DFT results

e + HfH3(SH) → H + HfH2(SH)+ + 2e (dissociative ionization, gas phase) was studied in B2GP-PLYP-D3(BJ)//ωB97X-D3(BJ) (remark: not checked against measurements), where its thermodynamic threshold energy at 0 K equals 10.39 eV.

Within GGA-PBEsol, tetragonal (P42/nmc) Hf0.5Zr0.5O2 co-doped with 12.5 at.% La and 12.5 at.% Nb (cation basis) (stress-free, one quasi-random Hf12Zr12La4Nb4O64 cell) (remark: not checked against measurements; the tetragonal cell is distorted, and is tetragonal only on average) is found to have an ε_∞ (mean) of 5.46.

Within r²SCAN on r²SCAN+rVV10 geometries, an N atom (in C2H6N; bonded to 2 C, and to Hf of the surface) of the adsorbed product of the step Hf(NMe2)4 → Hf(NMe2)3* + NMe2* on bare monoclinic HfO2(-111) (coverage 0.76 per nm²) (remark: the product may have lower forms) is found to have an initial-state Bader charge of N (no core hole) of -1.28 e, a Bader charge of N with the core hole (hole charge included) of -1.20 e and a number of electrons gained by the adsorbate on core-hole formation from Bader analysis, which overestimates the charge transfer of 0.29.

Within B3LYP-D4/C-PCM, the first intermediate in the aqueous cleavage of the Si-O bond of Si(OSiH3)2(OH)-OSiH3 (a cluster model of SiO2) by HF with H3PO4 (3 further explicit waters, etchant at 1 mol/L, its parts already together, associative path; at this point: adduct) is found to have a Si–O(leaving group) distance of 1.764 Å, an internuclear separation R(Si–F) of the new bond of 1.752 Å and an angle between the newly bound group and the leaving group at the reaction center of 177 deg.

Within r²SCAN on HSE06 geometries, Sn on Ga's site next to a vacancy of Zn in InGaZnO4 [P2/m] (Ga and Zn ordered in rows, charge 0, spin 1/2, about C1 symmetry, nucleus: O with 1 Zn at 2.01 Å and 3 In at 2.14 to 2.18 Å, 2.72 Å from the atom with the most spin) (remark: this charge is never the stable one; the sign means little, as η is near 1) is found to have a ¹⁷O nuclear quadrupole coupling e²Qq/h of 0.99 MHz.

a pair of neutral Sc and Ir atoms in vacuum (lowest electronic state found, spin-unrestricted) was studied in scalar-relativistic r²SCAN, where its excess of α over β electrons at an interatomic distance of 1.3 Å equals 0.00, its excess of α over β electrons at an interatomic distance of 1.4 Å equals 0.00, its excess of α over β electrons at an interatomic distance of 1.5 Å equals 0.00, its excess of α over β electrons at an interatomic distance of 1.6 Å equals 0.00 and its excess of α over β electrons at an interatomic distance of 1.8 Å equals 0.00.

an isolated pair of neutral B and La atoms (lowest electronic state found) was studied in scalar-relativistic r²SCAN, where its E(HOMO) at a distance of 1.6 Å equals -3.82 eV, its E(HOMO) at a distance of 1.8 Å equals -3.25 eV and its E(HOMO) at a distance of 2 Å equals -3.03 eV.

Y on Al's site in a stack of amorphous Al2O3 between Mo(110) electrodes with 6.2 more O per nm² (2.4 Å from the electrode's outer plane at interface 1, at a site bonded to 5 O, 8.9×10¹³ per cm²) was studied in r2SCAN meta-GGA (remark: one site in one model; only its sign was checked against measurements), where its change in the barrier to electrons at the gate electrode (positive when the effective work function goes up) equals 0.04 eV.

Within HSE06 on r²SCAN+rVV10 geometries, ZB Al0.67Sc0.33N containing silicon dopants on 6.25% of cation sites and compensating cation vacancies at a site fraction of 2.08% (stress-free, one quasi-random Al28Sc16Si3N48 cell) (remark: this method missed its lab check) is found to have a calculated bandgap energy (counting any defect levels) of 2.93 eV.

The band of the bend of GeH bonded to three Ge (16 modes per cell) on Ge(100)-(2×1), with one H on each dimer atom (1.3 nm² cell) was studied in r²SCAN+rVV10, where its harmonic freq. (intensity-weighted avg.) equals 554 cm-1 and its harmonic frequency ω of the deuterated analog (D for H) equals 395 cm-1.

The removal of one surface atom as SiCl3(g) on Si0.5Ge0.5(100)-(2×1), with one H on each dimer atom, after adsorbing 3.3 HCl per nm² (1.23 nm² cell) was studied in r²SCAN+rVV10 (remark: not checked against measurements; a rebuilt layer, which a real surface needn't reach; an upper bound; one random arrangement of the alloy), where its lowest-energy removal cost among the sites examined, any ligands taken off the surface equals 2.96 eV.

Within HISS, O-vacancy defect near the interface of an amorphous Al2O3 film on amorphous InGaZnO4 (5.1 Å into the amorphous Al2O3 from interface 2) (remark: one site in one model; one charge is only metastable; includes a wider rearrangement of the stack; a lower structure may be missing; the same calculation in HSE06 missed its lab check) is found to have an E(+2/+1) − E_V, with E_V of amorphous InGaZnO4 of 5.53 eV and an E(+2/0) − E_V, with E_V of amorphous InGaZnO4 of 4.66 eV.